DFT results

* Zn3Ga2Se6 (R3), -1% uniaxial strain along [0001]: PBEsol (remark: doubtful) low-frequency dielectric constant 10.6
* CdZn3W4O16 (P2, no. 3): r²SCAN lattice constant a 6.816 Å, length of lattice vector b 5.783 Å, c-axis lattice parameter 6.925 Å, theoretical density 7.914 g/cm3, mean nearest-neighbour distance 1.874 Å, conventional unit cell angle β 92.40 degrees
* Ta5NbN6 (Imm2, no. 44): PET-MAD-S 1.6 (machine-learned potential) bulk modulus B 276 GPa
* CaBi2SnO6 (R3, no. 146): SCAN+rVV10 calculated minimum direct energy gap 3.427 eV
* alpha-Ti, -0.5% uniaxial strain along [11-20]: PBEsol min. optical phonon freq. at Γ (imag. as negative) 126.8 cm^-1
* Y2PtAu (P4/mmm, no. 123): HSE06 calculated bandgap 0.00 eV
* Ag3AuTeSe (R3): revTPSS volume per atom 23.1 Å³/atom
* Co8RhPt (P4/m, no. 83): r²SCAN formation enthalpy -0.03 eV/atom
* ZnHfN2 (I41/amd, no. 141): rSCAN calculated minimum direct energy gap 2.221 eV
* AlInSiS (Cc): LDA (remark: doubtful: it includes the strain energy of another functional's geometry) energy of mixing ΔE_mix (reference states: Al2SiS and In2SiS, both in space group I-42d) -9.242 meV per atom
* Cd2Hg2ZnS5 (R3m): r²SCAN direction-averaged hole mass m_h (harmonic mean) 0.257 m_0
* MgSiAsP (I212121, no. 24): HSE06 (remark: doubtful: it includes the strain energy of another functional's geometry) energy of mixing ΔE_mix (reference states: MgSiP2 and MgSiAs2, both in space group I-42d) 5.410 meV per atom